hexagonal Nb2Mg (space group P6_3/mmc) by PBE (remark: doubtful: it includes the strain energy of another functional's geometry) → energy of formation 0.34 eV per atom
tetragonal CrTaC2 (space group P4/mmm) by optB86b-vdW → energy of formation -0.23 eV per atom